Computed values

We ran r²SCAN on Ga₃In₂As₂Sb₃ in R3m, #160 (+0.5% biaxial strain in the (10-10) plane) and found that its energy relative to the unstrained cell is 0.381 meV/atom and its mean in-plane stress, positive in tension is 0.479 GPa.

We ran HISS on BiIn₂SbTe₄ in P2/m, #10 and found that its computed band gap is 0.2 eV.

We ran r²SCAN on AgLiB₂Te₄ in I4̄, #82 and found that its hole mass (harmonic mean over directions) is 0.312 m_e.

When BaPbO3 in R3m is calculated with LDA, the density of states within about 0.2 eV of the Fermi level is 0.232 states/eV per atom.

When vanadium disulfide (VS₂) in R3̄m, #166 (-1.6% biaxial strain in the (0001) plane) is calculated with LDA, the volume is 16 Å³/atom.

We ran PBEsol on Sn₂ZrC₃ in Imm2, #44 and found that its hole mass (harmonic mean over directions) is 0.593 m_e, its shear modulus (Hill average) is 50.81 GPa, its Young's modulus (Hill average) is 135.6 GPa, its Poisson's ratio (Hill average) is 0.334 and its longitudinal speed of sound in a polycrystal is 5.706 km/s.

When SrCuIn2Ge in I4mm is calculated with r²SCAN, the density is 6.562 g/cm³, the mean distance to the nearest neighbour is 2.693 Å, the lattice constant a is 4.473 Å, the lattice constant c is 11.47 Å and the mean distance from the Cu site to its 5 nearest neighbours is 2.618 Å.

When GaZrSc₂C in P4/mmm, #123 is calculated with PBEsol, the lowest optical phonon at the zone centre (negative if imaginary) is 132.1 cm⁻¹.

When Al₂ZrSi₂ in P3̄m1, #164 is calculated with PBEsol, the volume is 18 Å³/atom.

When Nb₂Mo₂CN₃ in Pmm2, #25 is calculated with HSE06 (remark: doubtful: it includes the strain energy of another functional's geometry), the energy of formation is -0.8 eV/atom.

When ZnTl2SnAs4 in I-42m is calculated with SCAN (remark: doubtful: it includes the strain energy of another functional's geometry), the energy of formation is -0.1 eV/atom.

When ZrSn₂Se₆ in R3̄, #148 is calculated with HSE06+D3(BJ), the computed band gap is 0.6 eV.